Computed values

## SiH3Cl* on Ir(111)
rev-vdW-DF2 results
remark: some starts fell apart, so it may be short-lived
minimum adsorbate–surface Cl–Ir distance: 2.61 angstrom
maximum Si-H bond length within the adsorbate: 1.49 angstrom
Si–Cl bond distance in the adsorbate: 2.12 angstrom